First-principles data

Co3Fe (P63/mmc) by TPSS → volume per atom 11 Å^3/atom
C4H12Br4FeP (F-43m, cubic), 1.5 GPa by r2SCAN+D3(BJ) → magnetic moment per atom 0.2 Bohr magnetons per atom